DFT results

As1 Cd1 Sb1 Sn1 in Cc, monoclinic / r2SCAN+rVV10 / net magnetic moment 0.00 μB/atom
alpha-Ga2O3 in R-3c / r²SCAN / net magnetic moment 0.00 μB/atom
MgGeTeO6 in P-31c / r2SCAN+rVV10 / net magnetic moment 0.00 μB/atom
Ta in Im-3m, cubic / r2SCAN+rVV10 / net magnetic moment 0.00 μB/atom
Ga2 Ge1 N4 Zn1 in Pmn21, orthorhombic / HSE06 / net magnetic moment 0.00 μB/atom
Pt5 Ti2 V1 in Ibam, orthorhombic / r²SCAN / net magnetic moment 0.00 μB/atom
Ba2 O6 Sr1 Te1 in R-3, rhombohedral / r2SCAN+rVV10 / net magnetic moment 0.00 μB/atom
Al1 Tm1 in Cmcm, orthorhombic / r2SCAN+rVV10 (remark: 4f moments left out; the magnetic order is undecided) / net magnetic moment 0.17 μB/atom
La3O3Se in R-3 / r²SCAN / net magnetic moment 0.00 μB/atom
Gd1 N1 O4 in Aem2, orthorhombic / r2SCAN+rVV10 / net magnetic moment 0.00 μB/atom
Au2 Sb2 Tl1 in C2/m, monoclinic / r2SCAN+rVV10 / net magnetic moment 0.00 μB/atom
Al1 Au1 Zn1 in Fddd, orthorhombic / r²SCAN / net magnetic moment 0.00 μB/atom